{"compound": "bare Cu(111)", "system": "reaction HfI4 → HfI3* + I* at a full inhibitor layer of butylphosphonic acid (bound by BuPO3H2 → PC4H10O3* + ½ H2; 5.4 per nm²), less one molecule per cell,, 1.48 nm² cell", "method": "r²SCAN+rVV10", "remark": "not checked against measurements; the inhibitors move aside, over an unknown barrier; the reference layer relaxed to a lower form", "reaction energy (from the separated reactants to the adsorbed products) [eV]": -0.84}
{"compound": "Si(100) (2×1) reconstructed surface with every dimer atom capped by one H", "system": "reaction Si-H* + Mo(NtBu)2(NMe2)2 → Si-NMe2* + MoH(NtBu)2(NMe2) (Mo(NtBu)2(NMe2)2 = bis(tert-butylimido)bis(dimethylamido)molybdenum), 2.36 nm² of surface per supercell", "method": "rev-vdW-DF2//r²SCAN+rVV10", "remark": "not checked against measurements", "reaction energy (from the separated reactants to the adsorbed products) [eV]": -0.37, "reaction energy (from the separated reactants to the separated products) [eV]": 0.06, "desorption energy of the gaseous product [eV]": 0.42}
{"compound": "methylated amorphous SiO2 (a model of SiOCH), with 2.8 Si-CH3 and 1.4 OH per nm²", "system": "reaction O-H* + Cu(hfac)2 → O-Cu(hfac)* + Hhfac (Cu(hfac)2 = bis(hexafluoroacetylacetonato)copper) at a full inhibitor layer of (dimethylamino)trimethylsilane (bound by SiMe3(NMe2) + H* → SiC3H9* + C2H7N; 0.7 per nm²), 1.45 nm² cell", "method": "rev-vdW-DF2//r²SCAN+rVV10", "remark": "not checked against measurements; one patch of a glass that a learned potential made; the slab may have a lower form", "reaction energy (from the separated reactants to the separated products) [eV]": 1.12}
{"compound": "Si0.5Ge0.5(100)-(2×1):H (1 H per dimer atom)", "system": "reaction Ge-H* + SiCl4 → Ge-SiCl3* + HCl, 1.22 nm² of surface per supercell", "method": "r²SCAN+rVV10", "remark": "not checked against measurements; one random arrangement of the alloy; other bonds change too", "reaction energy (from the separated reactants to the adsorbed products) [eV]": 0.14, "reaction energy (from the separated reactants to the separated products) [eV]": 0.31, "desorption energy of the gaseous product [eV]": 0.17}
{"compound": "hydroxylated monoclinic HfO2(-111), with 2.3 terminal OH and 2.3 bridging OH per nm²", "system": "reaction OH* + BuSH → SBu* + H2O (BuSH = butanethiol), 1.31 nm² cell", "method": "rev-vdW-DF2//r²SCAN+rVV10", "remark": "not checked against measurements", "reaction energy (from the separated reactants to the adsorbed products) [eV]": -0.93, "reaction energy (from the separated reactants to the separated products) [eV]": 0.00, "desorption energy of the gaseous product [eV]": 0.93}
{"compound": "clean (0001) facet of Ru", "system": "reaction Ru(tmm)(CO)3 → C7H5O3Ru* + H* (by C-H scission; Ru(tmm)(CO)3 = tricarbonyl(trimethylenemethane)ruthenium) at a full inhibitor layer of p-toluidine (bound by toluidine → C7H8N* + ½ H2; 1.9 per nm²), 1.57 nm² of surface per supercell", "method": "rev-vdW-DF2//r²SCAN+rVV10", "remark": "not checked against measurements; no path to this product was searched; the inhibitors move aside, over an unknown barrier", "reaction energy (from the separated reactants to the adsorbed products) [eV]": -1.63}
{"compound": "OH-terminated amorphous Al2O3 (7.2 OH nm⁻²)", "system": "reaction C10H23Si* + H2 → C10H24Si + H* at a full inhibitor layer of (dimethylamino)dimethyl(octyl)silane (bound by SiMe2(nOct)(NMe2) + H* → SiC10H23* + C2H7N; 2.7 per nm²), 1.11 nm² of surface per supercell", "method": "optB88-vdW//r²SCAN+rVV10", "remark": "r2SCAN+rVV10 missed its lab check on layers' densities and losses; one patch of a glass that a learned potential made; the slab has a lower form", "reaction energy (from the separated reactants to the adsorbed products) [eV]": 0.97, "reaction energy (from the separated reactants to the separated products) [eV]": 2.52, "desorption energy of the gaseous product [eV]": 1.54}
{"compound": "clean TiN(100)", "system": "reaction [CH3O3S]* + Ru(tmm)(CO)3 → [CH3O3S]Ru(tmm)(CO)2* + CO (Ru(tmm)(CO)3 = tricarbonyl(trimethylenemethane)ruthenium) at a full inhibitor layer of methanesulfonic acid (bound by MeSO3H → CH3SO3* + ½ H2; 5.6 per nm²), less one molecule per cell,, 1.78 nm² of surface per supercell", "method": "optB88-vdW//r²SCAN+rVV10", "remark": "not checked against measurements", "reaction energy (from the separated reactants to the separated products) [eV]": 0.83}
{"compound": "model native oxide of Mo: a-MoO3, 4.1 OH nm⁻²", "system": "reaction O-H* + Hf(NMe2)4 → O-Hf(NMe2)3* + HNMe2 (Hf(NMe2)4 = tetrakis(dimethylamido)hafnium) at a full inhibitor layer of pyridine (bound by pyridine → C5H4N* + H*; 2.0 per nm²), 1.46 nm² of surface per supercell", "method": "r²SCAN+rVV10", "remark": "not checked against measurements; its electronic state is in doubt; one patch of a glass that a learned potential made", "reaction energy (from the separated reactants to the separated products) [eV]": -1.67}
{"compound": "clean (110) facet of W", "system": "reaction [C4H9S]* + W(CO)6 → [C4H9S]W(CO)5* + CO at a full inhibitor layer of butanethiol (bound by BuSH → C4H9S* + ½ H2; 6.1 per nm²), 1.48 nm² of surface per supercell", "method": "optB88-vdW//r²SCAN+rVV10", "remark": "not checked against measurements; other bonds change too", "reaction energy (from the separated reactants to the separated products) [eV]": 2.33}
{"compound": "a-Si3N4 surface at coverages of 4.3 nm⁻² for F and 4.3 nm⁻² for NH", "system": "reaction Ru(dmbd)(CO)3 → Ru(dmbd)(CO)2* + CO (Ru(dmbd)(CO)3 = tricarbonyl(2,3-dimethylbutadiene)ruthenium), 1.16 nm² of surface per supercell", "method": "ωB97M-V//r²SCAN+rVV10", "remark": "not checked against measurements; its edge-sharing tetrahedra may be unusually reactive; one patch of a glass that a learned potential made; the slab has a lower form", "reaction energy (from the separated reactants to the separated products) [eV]": 0.40}
{"compound": "bare Co(0001)", "system": "reaction C4H7O* + H2 → butanal + H* at a full inhibitor layer of butanal (bound by butanal → C4H7O* + ½ H2; 6.1 per nm²), 1.47 nm² cell", "method": "optB88-vdW//r²SCAN+rVV10", "remark": "r2SCAN+rVV10 missed its lab check on layers' densities and losses; the reference surface relaxed to a lower form; the surface rearranged as it relaxed", "reaction energy (from the separated reactants to the separated products) [eV]": 0.24, "reaction energy (from the separated reactants to the separated products, with the surface annealed) [eV]": 0.20}